Simulation summary

Q: What does r2SCAN+D3(BJ)-ATM give for a two-dimensional crystal of LaHI₂?
A: The electron affinity χ is 3.21 eV.

Q: What does DFT (PBEsol) give for the (010) facet of ordered InP₀.₈Sb₀.₂ (No. 8) (film thickness 8.5 Å)?
A: The ionization energy is 5.07 eV.

Q: What does r2SCAN meta-GGA give for the (010) facet of PdCo₃SiGe₃ (No. 8) (film thickness 7.1 Å)?
A: The electron work function is 4.79 eV.

Task: estimate the DFT-LDA result for the (001) facet of γ-MnO₂ (No. 12) (film thickness 15.0 Å) (remark: not the ground state).
Answer: ionization energy 6.97 eV

Q: What does r2SCAN meta-GGA give for a neutral vacant Sr site in SrCa₃Pt (No. 221) (40-atom supercell, referenced to the pure elements)?
A: The defect formation enthalpy ΔH_f is 0.82 eV.

Q: What does DFT (PBEsol) give for a (001)-oriented film of CaIrO₃ (t ≈ 10 Å, outermost O atoms replaced with S)?
A: The theoretical energy band gap is 0.00 eV.

Task: estimate the DFT-LDA result for Au substituting for In in InN (F-43m) (1 in 27).
Answer: total spin magnetic moment of the cell 2 μ_B and max. atomic spin moment m_s 0.519 μ_B

Task: estimate the DFT (PBEsol) result for the (100) facet of BaIrPtGa₂ (No. 129) (film thickness 10.9 Å).
Answer: electron work function 3.56 eV

Q: What does r2SCAN+SOC give for a substitutional Au impurity at the Pt site (next to 8 Al, 1 Cu, 4 Ni and 1 Pt) in Pt₂Ni₃CuAl₆ (No. 8) (1/6 substitution) (remark: doubtful: it includes the strain energy of another functional's geometry)?
A: The substitutional energy is 1.56 eV.

Q: What does DFT-LDA give for the (110) surface of Pt4PdZn5 (P4/mmm) (6.0 Å film)?
A: The electron work function is 5.11 eV.

Task: estimate the PET-OMat-S (machine-learned potential) result for a substitutional Mg impurity at the Al site (site 2 of 4) in InAl₄PAs₄ (No. 44) (1/20 substitution).
Answer: substitutional energy 0.36 eV

Q: What does r2SCAN meta-GGA give for La₂Y₃ (No. 166)?
A: The formation energy is 0.02 eV atom⁻¹.

Task: estimate the HSE06 hybrid DFT result for a neutral vacant F site in cubic KCuF₃ (40-atom supercell, referenced to the pure elements) (remark: doubtful: it includes the strain energy of another functional's geometry).
Answer: defect formation enthalpy ΔH_f 1.54 eV

Task: estimate the PET-OMAD-S (machine-learned potential) result for Y₃Cu₂ (No. 65).
Answer: volume 23.1 Å³/atom

Q: What does HSE06+D3 give for MgBrAt (No. 12)?
A: The electron effective mass is 0.22 m0.

Q: What does HSE06 hybrid DFT give for the (112̄0) facet of HfNbWC₃ (No. 156) (film thickness 7.9 Å)?
A: The density of states within about 0.2 eV of the Fermi energy is 0.211 states/eV per atom.